DFT results

Within r2SCAN+rVV10, Ga2BeI4 in P2_1 is found to have a conduction-band density of states effective mass of 0.88 mₑ, an electron effective mass in the lightest direction of 0.49 mₑ, an electron effective mass in the heaviest direction of 0.56 mₑ, an energy separation to the next conduction band at the CBM of 0.60 eV, a valence-band DOS effective mass of 1.36 mₑ and a mh* along the lightest direction of 0.79 mₑ.